DFT results

r2SCAN-D4//PBE0-D3(BJ) run on gas-phase reaction AsMe2(NHtBu) → AsMe2 + NHtBu (remark: not checked against measurements) finished: bond dissociation enthalpy at 298 K = 242.6 kJ/mol